Within rev-vdW-DF2//r2SCAN+rVV10, the reaction O-H* + MgCp2 → O-Mg(C5H5)* + CpH (first ligand exchange) on a-SiO₂ surface with an areal OH density of 4.1 × 10¹⁴ cm⁻² (slab area 1.45 nm² per cell) (remark: r2SCAN+rVV10 missed its lab check on barriers; a higher saddle may lie on the way; one patch of a glass that a learned potential made; the reference surface relaxed to a lower form) is found to have an activation barrier (from the adsorbed state) of 0.11 eV, a transition-state energy (relative to the separated reactants) of -0.98 eV, a reverse barrier (from the adsorbed products) of 0.55 eV and an overall barrier (largest rise from any state to a later one, desorption included) of 0.62 eV.